formula & case & functional & remark & net number of Ir atoms deposited per unit area per cycle at 100 °C [atoms/nm²] & net number of Ir atoms deposited per unit area per cycle at 200 °C [atoms/nm²] \\
\hline
three-step thermal ALD of iridium on the Ir(111) surface with an Ir(hfacac)(CO)$_2$–O$_2$–NH$_3$ pulse sequence & doses: 10 Pa for 2 s then 100 Pa for 10 s then 100 Pa for 10 s, with 5 s purges, hfac: hexafluoroacetylacetonate & a mean-field microkinetic model on rev-vdW-DF2 (worse than guessing on published processes) & this model missed its lab check; the model has no sink for the precursor's carbon, so any that stays limits growth; no growth of Ir, with solid C favoured; that may be false, as this functional puts deposition too far uphill & 0.00 & 0.00 \\